Calculations on HF attack on Si(OH)₃-CH₂SiH₃ (a cluster representing SiC or SiCO) in water leading to Si–C cleavage (1 further explicit water, etchant at 1 mol/L, dissociative path) with r²SCAN-D4/SMD//B3LYP-D4 (remark: this method missed its lab check) yield a complexation free energy at 25 °C (reactant complex minus separated reactants) of 15.2 kJ mol⁻¹, a Gibbs energy of the first transition state relative to the separated reactants (Si-C breaks and 2 H transfers, 25 °C) of 144.1 kJ/mol, a Gibbs free energy of the intermediate (bond cleaved, nothing in its place) relative to the separated reactants at 25 °C of 104.2 kJ mol⁻¹, a free energy of the second transition state (Si-F bond formation with 2 hydrogen transfers) with respect to the isolated reactants at 25 °C of 133.3 kJ mol⁻¹ and a free energy of the product complex with respect to the isolated reactants at 25 °C of -85.5 kJ mol⁻¹.
Calculations on aqueous Si–N bond cleavage in Si(NH₂)₂(OH)-NHSiH₃ (Si3N4 cluster model) by H2O with the assistance of H₃PO₄ (3 additional explicit water molecules, 1 M etchant, associative mechanism) with r²SCAN-D4/SMD//B3LYP-D4 (remark: this method missed its lab check) yield a complexation free energy at 25 °C (reactant complex minus separated reactants) of -19.2 kJ mol⁻¹, a relative free energy ΔG of the adduct IM1 at 25 °C (separated reactants taken as zero) of -49.7 kJ mol⁻¹, a relative Gibbs energy of TS2 (2 H transfers, 25 °C, separated reactants = 0) of -41.0 kJ mol⁻¹, a Gibbs free energy of the second intermediate (adduct) relative to the separated reactants at 25 °C of -66.1 kJ mol⁻¹, a Gibbs free energy of TS3 (Si-O bond formation) relative to the separated reactants at 25 °C of -28.7 kJ mol⁻¹ and an Int3 adduct free energy vs. free reactants (25 °C) of -42.8 kJ mol⁻¹.
Calculations on the aqueous cleavage of the Si-Si bond of SiH(SiH3)2-SiH3 (a cluster model of silicon) by HO2⁻ (keeping its O-O bond) (3 further explicit waters, etchant at 1 mol/L, associative path) with LC-ωPBE-D3(BJ)/SMD//B3LYP-D4 (remark: this method missed its lab check) yield a complexation free energy at 25 °C (reactant complex minus separated reactants) of 28.4 kJ mol⁻¹, a ΔG_TS1 relative to the sum of the isolated reactants (Si–O bond making, T = 25 °C) of 41.6 kJ mol⁻¹, a ΔG(separated reactants → intermediate adduct) at 25 °C of 34.1 kJ mol⁻¹, a free-energy change at 25 °C on going from the separated reactants to the second transition state (in which Si–Si breaks and H is transferred) of 101.5 kJ mol⁻¹ and a free energy of the product complex with respect to the isolated reactants at 25 °C of -22.5 kJ mol⁻¹.
Calculations on the aqueous cleavage of the Sn-N bond of Sn(OH)3-NHSn(OH)3 (a cluster model of the oxidised surface of a nitride of Sn) by HF (3 further explicit waters, etchant at 1 mol/L, a path on which the metal first binds the new group) with ωB97M-V/C-PCM//B3LYP-D4 (remark: this method missed its lab check; includes the metal's uptake of water; the metal may hold too few waters; forms with a further bridge, which can be much lower, were left out) yield a complexation free energy at 25 °C (reactant complex minus separated reactants) of -86.3 kJ mol⁻¹, a TS1 Gibbs energy at 25 °C referenced to the separated reactants (tin–fluorine bond formation, tin–oxygen bond cleavage and hydrogen transfer) of -74.4 kJ mol⁻¹, a Gibbs energy with respect to the infinitely separated reactants of the intermediate with the bond intact and a new group other than water coordinated to the metal at 25 °C of -122.5 kJ mol⁻¹, a G_rel(TS2) at 25 °C (Sn–N bond rupture, isolated reactants = 0) of -68.8 kJ mol⁻¹ and a free energy of the product complex with respect to the isolated reactants at 25 °C of -121.3 kJ mol⁻¹.
Calculations on Si-N bond breaking by HF(aq) in SiCN modeled as a Si(OH)₃-NHCH₃ cluster (3 additional explicit water molecules, 1 M etchant, associative mechanism) with ωB97M-V/C-PCM//B3LYP-D4 (remark: this method missed its lab check) yield a complexation free energy at 25 °C (reactant complex minus separated reactants) of -6.6 kJ mol⁻¹, a ΔG_TS1 relative to the sum of the isolated reactants (Si–F bond making, T = 25 °C) of 1.6 kJ mol⁻¹, a ΔG(separated reactants → intermediate adduct) at 25 °C of -50.5 kJ mol⁻¹, a G_rel(TS2) at 25 °C (Si–N bond rupture, isolated reactants = 0) of -30.3 kJ mol⁻¹ and a free energy of the product complex with respect to the isolated reactants at 25 °C of -61.1 kJ mol⁻¹.
With ωB97M-V/C-PCM//B3LYP-D4, we obtain for Ge–Ge bond cleavage in Ge(SiH₃)₂(OH)-GeH₃ (SiGe cluster model) by H2O in aqueous solution (associative pathway in pure water, 3 extra explicit H2O) (remark: this method missed its lab check) a complexation free energy at 25 °C (reactant complex minus separated reactants) of 18.3 kJ mol⁻¹, a relative free energy ΔG of the adduct IM1 at 25 °C (separated reactants taken as zero) of 139.2 kJ mol⁻¹, a Gibbs free energy of TS2 (Ge–Ge bond cleavage) relative to the separated reactants at 25 °C of 152.9 kJ mol⁻¹, a ΔG(IM2) relative to isolated reactants (bond cleaved, new group on central atom, T = 25 °C) of 150.3 kJ mol⁻¹, a free energy of the third intermediate, with the bond cleaved and a new group attached to the centre, with respect to the isolated reactants at 25 °C of 136.2 kJ mol⁻¹ and a free energy of the product complex with respect to the isolated reactants at 25 °C of 23.0 kJ mol⁻¹.
Calculations on the aqueous cleavage of the Sn-O bond of Sn(OH)3-OSn(OH)3 (a cluster model of SnO2) by H3PO4 (3 further explicit waters, etchant at 1 mol/L, a path on which the metal first binds the new group) with PBE0-D3(BJ)/SMD//B3LYP-D4 (remark: this method missed its lab check; includes the metal's uptake of water; the metal may hold too few waters; forms with a further bridge, which can be much lower, were left out) yield a complexation free energy at 25 °C (reactant complex minus separated reactants) of -40.0 kJ mol⁻¹, a ΔG‡(TS1) vs. separated reactants (Sn–O formation + H transfer, 25 °C) of -26.5 kJ mol⁻¹, a G_rel of the 1st intermediate (intact bond, new metal-bound group other than H2O, T = 25 °C, referenced to separated reactants) of -40.3 kJ mol⁻¹, a ΔG of the second intermediate vs. separated reactants (bond intact, new ligand other than H2O on the metal, 25 °C) of -87.8 kJ mol⁻¹ and a free energy of the product complex with respect to the isolated reactants at 25 °C of -51.9 kJ mol⁻¹.
With PBE0-D3(BJ)/SMD//B3LYP-D4, we obtain for the aqueous cleavage of the In-N bond of [In(OH)3-NH2]⁻ (a cluster model of InN in an alkali) by acid hydrolysis with H3O⁺ (3 additional explicit water molecules, 1 M etchant, hydrolysis) (remark: this method missed its lab check; includes the metal's uptake of water; the metal may hold too few waters) a complexation free energy at 25 °C (reactant complex minus separated reactants) of -114.4 kJ mol⁻¹, a ΔGTS relative to the free reactants for In–N bond scission at 25 °C of -73.6 kJ mol⁻¹ and a free energy of the product complex with respect to the isolated reactants at 25 °C of -103.0 kJ mol⁻¹.
With ωB97M-V/C-PCM//B3LYP-D4, we obtain for water-induced Si–O bond rupture in a low-κ organosilicate modeled as a Si(CH₃)₃-OSiH₃ cluster in aqueous solution (direct reaction in pure water with 3 more waters included explicitly, no intermediate adduct) (remark: this method missed its lab check) a complexation free energy at 25 °C (reactant complex minus separated reactants) of 26.4 kJ mol⁻¹, a ΔGTS vs. isolated reactants (Si–O formation + Si–O scission + 4 H transfers, T = 25 °C) of 162.3 kJ mol⁻¹ and a free energy of the product complex with respect to the isolated reactants at 25 °C of 33.3 kJ mol⁻¹.
With DLPNO-CCSD(T)/CBS//B3LYP-D4 plus ωB97M-V/SMD solvation, we obtain for H₃O⁺-assisted hydrolysis of Si(OH)F₂–OSiH₃ (a cluster mimicking SiO₂) at the Si–O bond in water (3 additional explicit water molecules, 1 M etchant, associative mechanism) (remark: this method missed its lab check; probably too high, as the hydronium must stay beside the bond) a complexation free energy at 25 °C (reactant complex minus separated reactants) of 40.1 kJ mol⁻¹, a ΔG_TS1 relative to the sum of the isolated reactants (Si–O bond making, T = 25 °C) of 64.8 kJ mol⁻¹, a relative free energy ΔG of the adduct IM1 at 25 °C (separated reactants taken as zero) of 59.1 kJ mol⁻¹, a ΔG(separated reactants → TS2) at 25 °C (H transfer) of 82.8 kJ mol⁻¹, a Gibbs free energy of the second intermediate (adduct) relative to the separated reactants at 25 °C of 78.1 kJ mol⁻¹ and an Int3 adduct free energy vs. free reactants (25 °C) of 78.0 kJ mol⁻¹.
Calculations on the aqueous-phase silicon–carbon bond oxidation of Si(OSiH₃)₃-CH₃ (a model cluster for a low-dielectric-constant organosilicate) with H₂SO₅ as the oxidant (microsolvated by 3 additional waters, 1 M etchant with its components preassociated, oxidation via a stepwise route) with LC-ωPBE-D3(BJ)/SMD//B3LYP-D4 (remark: this method missed its lab check) yield a complexation free energy at 25 °C (reactant complex minus separated reactants) of 28.6 kJ mol⁻¹, a free energy of activation from the separated reactants to the first transition state at 25 °C (Si–O bond formation with 2 hydrogen transfers) of 112.1 kJ mol⁻¹, a ΔG(separated reactants → intermediate adduct) at 25 °C of 109.7 kJ mol⁻¹, a Gibbs energy of the second transition state relative to the separated reactants (C-O forms, Si-C breaks, O-O breaks and H transfer, 25 °C) of 191.6 kJ/mol and a free energy of the product complex with respect to the isolated reactants at 25 °C of -320.4 kJ mol⁻¹.
With LC-ωPBE-D3(BJ)/SMD//B3LYP-D4, we obtain for Cl⁻ attack on an Al(OH)₂(H₂O)-NHAl(OH)₂(H₂O) cluster representing AlN with Al–N bond rupture in aqueous medium (3 additional explicit water molecules, 1 M etchant, pathway in which the metal first binds the incoming group) (remark: this method missed its lab check; includes the metal's uptake of water; the metal may hold too few waters; forms with a further bridge, which can be much lower, were left out) a complexation free energy at 25 °C (reactant complex minus separated reactants) of 0.5 kJ mol⁻¹, a Gibbs energy with respect to the infinitely separated reactants of the intermediate with the bond intact and a new group other than water coordinated to the metal at 25 °C of 10.4 kJ mol⁻¹, a G_rel(TS2) at 25 °C (Al–N bond rupture, isolated reactants = 0) of 56.7 kJ mol⁻¹ and a free energy of the product complex with respect to the isolated reactants at 25 °C of -21.0 kJ mol⁻¹.
Calculations on the aqueous-phase reaction of HF₂⁻ with Si(SiH₃)₂F-SiH₃ (Si cluster model) that breaks the Si-Si bond (3 additional explicit water molecules, 1 M etchant, associative mechanism) with ωB97M-V/SMD//B3LYP-D4 (remark: this method missed its lab check) yield a complexation free energy at 25 °C (reactant complex minus separated reactants) of 13.3 kJ mol⁻¹, a ΔG(separated reactants → intermediate adduct) at 25 °C of 13.1 kJ mol⁻¹, a Gibbs energy of the second transition state relative to the separated reactants (Si-F forms, Si-Si breaks and 2 H transfers, 25 °C) of 72.9 kJ/mol and a free energy of the product complex with respect to the isolated reactants at 25 °C of -107.8 kJ mol⁻¹.
Calculations on the aqueous oxidation of the Si-As bond of Si(OH)3-AsH2 (a cluster model of arsenic-doped silicon) by H2O2 (explicit solvation by 3 extra waters, 1 molar etchant, oxidation in more than one elementary step) with LC-ωPBE-D3(BJ)/SMD//B3LYP-D4 (remark: this method missed its lab check) yield a complexation free energy at 25 °C (reactant complex minus separated reactants) of 17.7 kJ mol⁻¹, a relative free energy ΔG of the adduct IM1 at 25 °C (separated reactants taken as zero) of 74.7 kJ mol⁻¹, a Gibbs free energy of the second intermediate (adduct) relative to the separated reactants at 25 °C of 60.1 kJ mol⁻¹, a Gibbs energy of the third transition state relative to the separated reactants (As-O forms, Si-As breaks, O-O breaks and H transfer, 25 °C) of 110.3 kJ/mol and a free energy of the product complex with respect to the isolated reactants at 25 °C of -377.0 kJ mol⁻¹.
Calculations on the aqueous cleavage of the Si-H bond of SiH(SiH3)2-H (a cluster model of silicon) by OH⁻ with N(CH3)4⁺ (with 3 extra water molecules treated explicitly, 1 mol L⁻¹ preassembled etchant, via an associative pathway) with r²SCAN-D4/SMD//B3LYP-D4 (remark: this method missed its lab check) yield a complexation free energy at 25 °C (reactant complex minus separated reactants) of 26.1 kJ mol⁻¹, a ΔG_TS1 relative to the sum of the isolated reactants (Si–O bond making, T = 25 °C) of 49.1 kJ mol⁻¹, a relative free energy ΔG of the adduct IM1 at 25 °C (separated reactants taken as zero) of 35.9 kJ mol⁻¹, a ΔG(IM2) relative to isolated reactants (bond cleaved, new group on central atom, T = 25 °C) of 46.7 kJ mol⁻¹ and a free energy of the product complex with respect to the isolated reactants at 25 °C of -55.1 kJ mol⁻¹.
With LC-ωPBE-D3(BJ)/SMD//B3LYP-D4, we obtain for the aqueous Si(OH)₂F-H + OH⁻ reaction (Si-H bond broken) (3 additional explicit water molecules, 1 M etchant, associative mechanism) (remark: this method missed its lab check) a complexation free energy at 25 °C (reactant complex minus separated reactants) of -15.7 kJ mol⁻¹, a ΔG_TS1 relative to the sum of the isolated reactants (Si–O bond making, T = 25 °C) of 31.3 kJ mol⁻¹, a relative free energy ΔG of the adduct IM1 at 25 °C (separated reactants taken as zero) of -14.2 kJ mol⁻¹, a G_rel(TS2) at 25 °C (Si–H bond rupture, isolated reactants = 0) of 31.5 kJ mol⁻¹, a ΔG(IM2) relative to isolated reactants (bond cleaved, new group on central atom, T = 25 °C) of 9.1 kJ mol⁻¹ and a free energy of the product complex with respect to the isolated reactants at 25 °C of -100.2 kJ mol⁻¹.
Calculations on the aqueous cleavage of the Si-O bond of Si(OH)2-O in the ring Si(OH)2O(Si(OH)2O) (a cluster model of strained SiO2) by F⁻ (3 additional explicit water molecules, 1 M etchant, associative mechanism) with ωB97M-V/SMD//B3LYP-D4 (remark: this method missed its lab check) yield a complexation free energy at 25 °C (reactant complex minus separated reactants) of 1.2 kJ mol⁻¹, a ΔG_TS1 relative to the sum of the isolated reactants (Si–F bond making, T = 25 °C) of 20.2 kJ mol⁻¹, a ΔG(separated reactants → intermediate adduct) at 25 °C of -40.7 kJ mol⁻¹, a G_rel(TS2) at 25 °C (Si–O bond rupture, isolated reactants = 0) of -33.8 kJ mol⁻¹ and a free energy of the product complex with respect to the isolated reactants at 25 °C of -70.8 kJ mol⁻¹.
Calculations on the Si(OSiH₃)₃-OH + 2 HF reaction (aqueous, Si-O cleavage, SiO₂ cluster model) (with 3 extra water molecules treated explicitly, 1 mol L⁻¹ preassembled etchant, via an associative pathway) with ωB97M-V/SMD//B3LYP-D4 (remark: this method missed its lab check) yield a complexation free energy at 25 °C (reactant complex minus separated reactants) of 30.8 kJ mol⁻¹, a ΔG_TS1 relative to the sum of the isolated reactants (Si–F bond making, T = 25 °C) of 65.2 kJ mol⁻¹, a relative free energy ΔG of the adduct IM1 at 25 °C (separated reactants taken as zero) of 52.6 kJ mol⁻¹, a relative Gibbs energy of TS2 (2 H transfers, 25 °C, separated reactants = 0) of 52.7 kJ mol⁻¹, a Gibbs free energy of the second intermediate (adduct) relative to the separated reactants at 25 °C of 30.2 kJ mol⁻¹ and a TS3 free energy vs. free reactants (Si-O bond rupture, 25 °C) of 38.9 kJ mol⁻¹.
Calculations on the H₃PO₄-induced splitting of the Si–N bond in a water-solvated silicon nitride cluster (Si(OH)₃-NH₂) (3 additional explicit water molecules, 1 M etchant, associative mechanism) with ωB97M-V/C-PCM//B3LYP-D4 (remark: this method missed its lab check) yield a complexation free energy at 25 °C (reactant complex minus separated reactants) of -5.5 kJ mol⁻¹, a ΔG_TS1 relative to the sum of the isolated reactants (Si–O bond making, T = 25 °C) of -0.5 kJ mol⁻¹, a ΔG(separated reactants → intermediate adduct) at 25 °C of -36.0 kJ mol⁻¹, a G_rel(TS2) at 25 °C (Si–N bond rupture, isolated reactants = 0) of -15.1 kJ mol⁻¹ and a free energy of the product complex with respect to the isolated reactants at 25 °C of -72.8 kJ mol⁻¹.
Calculations on the aqueous cleavage of the Si-N bond of Si(OH)3-NHSiH3 (a cluster model of silicon nitride) by acetic acid (3 further explicit waters, etchant at 1 mol/L, associative path) with r²SCAN-D4/SMD//B3LYP-D4 (remark: this method missed its lab check) yield a complexation free energy at 25 °C (reactant complex minus separated reactants) of 12.2 kJ mol⁻¹, a ΔG_TS1 relative to the sum of the isolated reactants (Si–O bond making, T = 25 °C) of 42.2 kJ mol⁻¹, a ΔG(separated reactants → intermediate adduct) at 25 °C of 14.8 kJ mol⁻¹, a G_rel(TS2) at 25 °C (Si–N bond rupture, isolated reactants = 0) of 32.3 kJ mol⁻¹ and a free energy of the product complex with respect to the isolated reactants at 25 °C of -4.9 kJ mol⁻¹.
Calculations on the aqueous-phase reaction of OH⁻ with Si(OH)₃-SiH₃ (Si cluster model) that breaks the Si-Si bond (1 further explicit water, etchant at 1 mol/L, associative path) with PBE0-D3(BJ)/SMD//B3LYP-D4 (remark: this method missed its lab check; with so few waters the separated reactants lie too high, so the etchant seems too reactive) yield a complexation free energy at 25 °C (reactant complex minus separated reactants) of -33.1 kJ mol⁻¹, a ΔG‡(TS1) vs. separated reactants (Si–O formation + H transfer, 25 °C) of 17.9 kJ mol⁻¹, a relative free energy ΔG of the adduct IM1 at 25 °C (separated reactants taken as zero) of -12.2 kJ mol⁻¹, a Gibbs free energy of TS2 (Si–Si bond cleavage) relative to the separated reactants at 25 °C of -11.3 kJ mol⁻¹, a ΔG(IM2) relative to isolated reactants (bond cleaved, new group on central atom, T = 25 °C) of -50.6 kJ mol⁻¹ and a ΔG(TS3, H transfer) vs. separated reactants at 25 °C of -37.2 kJ mol⁻¹.
Calculations on Si-O bond breaking by HF(aq) in SiO₂ modeled as a SiF₃-OSi(OH)₃ cluster (3 additional explicit water molecules, 1 M etchant, associative mechanism) with DLPNO-CCSD(T)/CBS//B3LYP-D4 plus ωB97M-V/SMD solvation (remark: this method missed its lab check) yield a complexation free energy at 25 °C (reactant complex minus separated reactants) of 24.7 kJ mol⁻¹, a ΔG‡(TS1) vs. separated reactants (Si–F formation + H transfer, 25 °C) of 33.9 kJ mol⁻¹, a relative free energy ΔG of the adduct IM1 at 25 °C (separated reactants taken as zero) of 2.5 kJ mol⁻¹, a ΔG(TS2, Si–O formation + H transfer) vs. separated reactants at 25 °C of 35.8 kJ mol⁻¹, a Gibbs free energy of the second intermediate (adduct) relative to the separated reactants at 25 °C of 29.9 kJ mol⁻¹ and an Int3 adduct free energy vs. free reactants (25 °C) of 4.7 kJ mol⁻¹.
With ωB97M-V/C-PCM//B3LYP-D4, we obtain for the Si–N bond-breaking reaction between OH⁻ and a cluster mimicking silicon nitride (Si(NH₂)₂(OH)-NHSiH₃) under aqueous conditions (1 further explicit water, etchant at 1 mol/L, associative path) (remark: this method missed its lab check; with so few waters the separated reactants lie too high, so the etchant seems too reactive) a complexation free energy at 25 °C (reactant complex minus separated reactants) of -16.4 kJ mol⁻¹, a ΔG_TS1 relative to the sum of the isolated reactants (Si–O bond making, T = 25 °C) of 30.3 kJ mol⁻¹, a ΔG(separated reactants → intermediate adduct) at 25 °C of 0.3 kJ mol⁻¹, a G(TS2) − ΣG(isolated reactants) for Si–N bond breaking with 2 H transfers at 25 °C of 34.3 kJ mol⁻¹ and a free energy of the product complex with respect to the isolated reactants at 25 °C of -40.1 kJ mol⁻¹.
Calculations on F⁻ attack on a Si(OSiH₃)₂(OH)-OH cluster representing SiO₂ with Si–O bond rupture in aqueous medium (3 additional explicit water molecules, 1 M etchant, associative mechanism) with DLPNO-CCSD(T)/CBS//B3LYP-D4 plus ωB97M-V/SMD solvation (remark: this method missed its lab check) yield a complexation free energy at 25 °C (reactant complex minus separated reactants) of 24.0 kJ mol⁻¹, a ΔG_TS1 relative to the sum of the isolated reactants (Si–F bond making, T = 25 °C) of 42.6 kJ mol⁻¹, a ΔG(separated reactants → intermediate adduct) at 25 °C of 28.3 kJ mol⁻¹, a G(TS2) − ΣG(isolated reactants) for Si–O bond breaking with 2 H transfers at 25 °C of 95.1 kJ mol⁻¹ and a free energy of the product complex with respect to the isolated reactants at 25 °C of 23.9 kJ mol⁻¹.
With LC-ωPBE-D3(BJ)/SMD//B3LYP-D4, we obtain for In-N bond breaking by H₃PO₄(aq) in InN modeled as an In(OH)₂(H₂O)-NHIn(OH)₂(H₂O) cluster (3 additional explicit water molecules, 1 M etchant, pathway in which the metal first binds the incoming group) (remark: this method missed its lab check; includes the metal's uptake of water; the metal may hold too few waters; forms with a further bridge, which can be much lower, were left out) a complexation free energy at 25 °C (reactant complex minus separated reactants) of -76.4 kJ mol⁻¹, a ΔG_TS1 relative to the sum of the isolated reactants (In–O bond making, T = 25 °C) of -43.0 kJ mol⁻¹, a G_rel of the 1st intermediate (intact bond, new metal-bound group other than H2O, T = 25 °C, referenced to separated reactants) of -92.7 kJ mol⁻¹, a Gibbs energy of the In–O bond-forming transition state (TS2) at 25 °C measured from the reactants at infinite separation of -63.2 kJ mol⁻¹, a ΔG of the second intermediate vs. separated reactants (bond intact, new ligand other than H2O on the metal, 25 °C) of -83.6 kJ mol⁻¹ and a relative Gibbs energy of TS3 (In-N scission and H transfer, 25 °C, separated reactants = 0) of -10.6 kJ mol⁻¹.
With PBE0-D3(BJ)/SMD//B3LYP-D4, we obtain for the aqueous cleavage of the B-O bond of [B(OH)3-OSiH3]⁻ (a cluster model of borosilicate glass) by H3PO4 (reactants plus 3 explicit H2O, etchant conc. 1 M, dissociative mechanism) (remark: this method missed its lab check) a complexation free energy at 25 °C (reactant complex minus separated reactants) of -20.2 kJ mol⁻¹, a Gibbs energy of the first transition state relative to the separated reactants (B-O breaks, 25 °C) of -1.2 kJ/mol, a Gibbs free energy of the intermediate (bond cleaved, nothing in its place) relative to the separated reactants at 25 °C of -47.0 kJ mol⁻¹, a Gibbs energy of the B–O bond-forming transition state (TS2) at 25 °C measured from the reactants at infinite separation of -3.8 kJ mol⁻¹ and a free energy of the product complex with respect to the isolated reactants at 25 °C of -13.5 kJ mol⁻¹.
Calculations on silicon–carbon bond scission by the HF₂⁻ ion in water for SiC or SiCO modeled as the cluster Si(OH)₃-CH₂SiH₃ (6 additional explicit water molecules, 1 M etchant, associative mechanism) with LC-ωPBE-D3(BJ)/SMD//B3LYP-D4 (remark: this method missed its lab check) yield a complexation free energy at 25 °C (reactant complex minus separated reactants) of 14.2 kJ mol⁻¹, a ΔG_TS1 relative to the sum of the isolated reactants (Si–F bond making, T = 25 °C) of 69.7 kJ mol⁻¹, a ΔG(separated reactants → intermediate adduct) at 25 °C of 54.3 kJ mol⁻¹, a relative Gibbs energy of TS2 at 25 °C (Si-C cleavage and 3 H transfers, separated reactants = 0) of 162.7 kJ mol⁻¹ and a free energy of the product complex with respect to the isolated reactants at 25 °C of -70.8 kJ mol⁻¹.
Calculations on the wet-etch reaction in which aqueous HF₂⁻ breaks the Ge-Ge bond of germanium modeled as a Ge(GeH₃)(OH)₂-GeH₃ cluster (3 additional explicit water molecules, 1 M etchant, associative mechanism) with ωB97M-V/SMD//B3LYP-D4 (remark: this method missed its lab check) yield a complexation free energy at 25 °C (reactant complex minus separated reactants) of 17.9 kJ mol⁻¹, a ΔG_TS1 relative to the sum of the isolated reactants (Ge–F bond making, T = 25 °C) of 52.0 kJ mol⁻¹, a ΔG(separated reactants → intermediate adduct) at 25 °C of 41.9 kJ mol⁻¹, a free-energy change at 25 °C on going from the separated reactants to the second transition state (in which Ge–Ge breaks and H is transferred) of 130.8 kJ mol⁻¹ and a free energy of the product complex with respect to the isolated reactants at 25 °C of -6.4 kJ mol⁻¹.
Calculations on the aqueous cleavage of the Hf-O bond of Hf(OH)3-OAl(OH)2(H2O) (a cluster model of doped or mixed HfO2) by OH⁻ (3 additional explicit water molecules, 1 M etchant, hydrolysis) with PBE0-D3(BJ)/SMD//B3LYP-D4 (remark: this method missed its lab check; includes the metal's uptake of water; the metal may hold too few waters; forms with a further bridge, which can be much lower, were left out) yield a complexation free energy at 25 °C (reactant complex minus separated reactants) of -92.1 kJ mol⁻¹, a ΔGTS relative to the free reactants for Hf–O bond scission at 25 °C of -53.7 kJ mol⁻¹ and a free energy of the product complex with respect to the isolated reactants at 25 °C of -86.3 kJ mol⁻¹.
Calculations on the aqueous-phase reaction of HF₂⁻ with Si(SiH₃)₂(OH)-SiH₃ (Si cluster model) that breaks the Si-Si bond (no further explicit waters, etchant at 1 mol/L, associative path) with DLPNO-CCSD(T)/CBS//B3LYP-D4 plus ωB97M-V/SMD solvation (remark: this method missed its lab check; with so few waters the separated reactants lie too high, so the etchant seems too reactive) yield a complexation free energy at 25 °C (reactant complex minus separated reactants) of 3.7 kJ mol⁻¹, a ΔG‡(TS1) vs. separated reactants (Si–F formation + H transfer, 25 °C) of 60.5 kJ mol⁻¹, a ΔG(separated reactants → intermediate adduct) at 25 °C of 27.5 kJ mol⁻¹, a ΔG‡ of TS2 for Si–Si scission with 2 H transfers at 25 °C, measured from the separated reactants of 63.6 kJ mol⁻¹ and a free energy of the product complex with respect to the isolated reactants at 25 °C of -102.5 kJ mol⁻¹.
Calculations on Si-O bond breaking by HF₂⁻(aq) in SiO₂ modeled as a Si(OSiH₃)₂Cl-OSiH₃ cluster (3 additional explicit water molecules, 1 M etchant, associative mechanism) with PBE0-D3(BJ)/SMD//B3LYP-D4 (remark: this method missed its lab check) yield a complexation free energy at 25 °C (reactant complex minus separated reactants) of 38.1 kJ mol⁻¹, a ΔG_TS1 relative to the sum of the isolated reactants (Si–F bond making, T = 25 °C) of 49.9 kJ mol⁻¹, a relative free energy ΔG of the adduct IM1 at 25 °C (separated reactants taken as zero) of 25.6 kJ mol⁻¹, a Gibbs free energy of the second intermediate (adduct) relative to the separated reactants at 25 °C of 42.9 kJ mol⁻¹, a TS3 free energy vs. free reactants (Si-O bond rupture, 25 °C) of 57.2 kJ mol⁻¹ and a free energy of the product complex with respect to the isolated reactants at 25 °C of 4.3 kJ mol⁻¹.
Calculations on the aqueous cleavage of the Si-Si bond of SiH2(OH)-SiH2PH2 (a cluster model of phosphorus-doped silicon) by HF2⁻ (3 additional explicit water molecules, 1 M etchant, associative mechanism) with r²SCAN-D4/SMD//B3LYP-D4 (remark: this method missed its lab check) yield a complexation free energy at 25 °C (reactant complex minus separated reactants) of 15.3 kJ mol⁻¹, a free energy of activation from the separated reactants to the first transition state at 25 °C (Si–F bond formation with 2 hydrogen transfers) of 49.7 kJ mol⁻¹, a relative free energy ΔG of the adduct IM1 at 25 °C (separated reactants taken as zero) of 34.8 kJ mol⁻¹, a free-energy change at 25 °C on going from the separated reactants to the second transition state (in which Si–Si breaks and H is transferred) of 65.4 kJ mol⁻¹, a ΔG(IM2) relative to isolated reactants (bond cleaved, new group on central atom, T = 25 °C) of 44.4 kJ mol⁻¹ and a free energy of the product complex with respect to the isolated reactants at 25 °C of -95.0 kJ mol⁻¹.